Relaxed structures from a DFT study of the etch step *OH + *OH → *O + H2O(g) (H2O forming from OH and a neighbouring OH; once the site has reacted with 2 HCl) on bare hexagonal La2O3(0001)

They can include metastable forms, forms that only their symmetry keeps from distorting, and reference structures, such as a clean host or a free molecule. Many lattices were held, and may come from another functional. Learned potentials proposed many of the starting structures, and made any amorphous part.

A slab (2 Cl, 36 La and 53 O atoms), relaxed in r2SCAN+rVV10 with the first 45 atoms held:
91
Lattice="11.7859 0 0 -5.893 10.2069 0 0 0 25" pbc="T T F"
O 1.963 1.134 6
O 5.891 1.134 6
O 9.82 1.134 6
O -0.001 4.536 6
O 3.927 4.536 6
O 7.856 4.536 6
O -1.966 7.938 6
O 1.963 7.938 6
O 5.891 7.938 6
La -0.001 2.267 6.603
La 3.928 2.267 6.603
La 7.856 2.267 6.603
La -1.965 5.67 6.603
La 1.963 5.67 6.603
La 5.892 5.67 6.603
La -3.93 9.072 6.603
La -0.001 9.072 6.603
La 3.928 9.072 6.603
O 3.926 0 8.106
O 7.855 0 8.106
O 11.784 0 8.106
O 1.962 3.402 8.106
O 5.891 3.402 8.106
O 9.819 3.402 8.106
O -0.002 6.805 8.106
O 3.926 6.805 8.106
O 7.855 6.805 8.106
La 1.96 1.131 9.585
La 5.888 1.131 9.585
La 9.817 1.131 9.585
La -0.005 4.533 9.585
La 3.924 4.533 9.585
La 7.853 4.533 9.585
La -1.969 7.936 9.585
La 1.96 7.936 9.585
La 5.888 7.936 9.585
O -0.004 2.265 10.241
O 3.924 2.265 10.241
O 7.853 2.265 10.241
O -1.968 5.668 10.241
O 1.96 5.668 10.241
O 5.889 5.668 10.241
O -3.933 9.07 10.241
O -0.004 9.07 10.241
O 3.924 9.07 10.241
O 0.014 4.563 11.947
O 3.912 4.517 12.031
O 7.855 4.511 12.035
O -1.978 7.92 11.977
O 1.944 7.893 11.971
O 1.993 1.129 12.109
O 9.782 1.149 12.113
O 5.919 7.952 12.069
O 5.879 1.167 12.154
La -0.01 2.332 12.656
La -1.953 5.652 12.701
La 1.963 5.659 12.677
La 5.873 5.665 12.679
La 0.004 9.042 12.681
La 3.871 9.03 12.688
La -3.885 9.052 12.652
La 3.92 2.31 12.771
La 7.845 2.295 12.754
O 1.743 3.506 14.108
O 5.896 3.678 14.148
O 3.898 6.838 14.138
O 1.915 9.865 14.138
O 11.756 0.03 14.237
O -1.704 3.623 14.195
O -1.927 9.896 14.181
O -3.75 6.675 14.317
O -0.117 6.758 14.301
O 7.934 2.183 15.503
La 1.872 1.059 15.578
La 9.936 1.078 15.628
O 3.847 2.195 15.551
La 0.133 4.453 15.649
La 5.891 1.056 15.664
La 7.639 4.492 15.691
La 1.962 7.938 15.738
La -1.959 8.037 15.677
La 5.871 7.984 15.67
La 3.989 4.54 15.763
O 5.853 5.81 16.23
O 0.038 2.222 16.343
O 2.029 5.641 16.29
O -3.943 9.082 16.288
O 3.93 9.086 16.334
O -0.004 9.093 16.391
Cl -1.989 5.589 17.411
Cl 5.898 3.089 17.771

A slab (2 Cl, 36 La and 53 O atoms), relaxed in r2SCAN+rVV10 with the first 45 atoms held:
91
Lattice="11.7859 0 0 -5.893 10.2069 0 0 0 25" pbc="T T F"
O 1.963 1.134 6
O 5.891 1.134 6
O 9.82 1.134 6
O -0.001 4.536 6
O 3.927 4.536 6
O 7.856 4.536 6
O -1.966 7.938 6
O 1.963 7.938 6
O 5.891 7.938 6
La -0.001 2.267 6.603
La 3.928 2.267 6.603
La 7.856 2.267 6.603
La -1.965 5.67 6.603
La 1.963 5.67 6.603
La 5.892 5.67 6.603
La -3.93 9.072 6.603
La -0.001 9.072 6.603
La 3.928 9.072 6.603
O 3.926 0 8.106
O 7.855 0 8.106
O 11.784 0 8.106
O 1.962 3.402 8.106
O 5.891 3.402 8.106
O 9.819 3.402 8.106
O -0.002 6.805 8.106
O 3.926 6.805 8.106
O 7.855 6.805 8.106
La 1.96 1.131 9.585
La 5.888 1.131 9.585
La 9.817 1.131 9.585
La -0.005 4.533 9.585
La 3.924 4.533 9.585
La 7.853 4.533 9.585
La -1.969 7.936 9.585
La 1.96 7.936 9.585
La 5.888 7.936 9.585
O -0.004 2.265 10.241
O 3.924 2.265 10.241
O 7.853 2.265 10.241
O -1.968 5.668 10.241
O 1.96 5.668 10.241
O 5.889 5.668 10.241
O -3.933 9.07 10.241
O -0.004 9.07 10.241
O 3.924 9.07 10.241
O 9.801 1.162 11.946
O 1.957 1.109 12.032
O 5.901 1.114 12.034
O 0.004 4.516 11.977
O 7.87 4.492 11.974
O 3.898 4.549 12.066
O 1.927 7.935 12.109
O 5.923 7.953 12.11
O -1.959 7.973 12.151
La -0.02 2.25 12.698
La 3.939 2.262 12.678
La 7.851 2.257 12.678
La -1.975 5.642 12.68
La 1.913 5.65 12.654
La 5.943 5.631 12.687
La 3.928 9.135 12.656
La -3.927 9.098 12.752
La 0 9.115 12.773
O 8.076 0.108 14.107
O 3.905 0.277 14.148
O 5.918 3.427 14.143
O 7.897 6.476 14.133
O 11.52 0.214 14.194
O -0.042 6.494 14.175
O 3.941 6.837 14.235
O 1.783 3.283 14.316
O -1.855 3.354 14.299
O -4.016 8.989 15.524
O 0.071 9.006 15.532
La 9.683 1.053 15.65
La 2.048 7.866 15.579
La 5.77 7.887 15.627
La 2.179 1.089 15.696
La 7.85 4.538 15.735
La -0.014 4.637 15.674
La 3.938 4.583 15.671
La -1.974 7.867 15.661
La 5.828 1.146 15.761
O 3.963 2.411 16.235
O 7.788 2.241 16.294
O 1.968 5.684 16.292
O 5.882 5.684 16.328
O 3.882 9.028 16.345
O -1.972 5.693 16.384
Cl 0.018 2.194 17.409
Cl -1.963 9.9 17.769
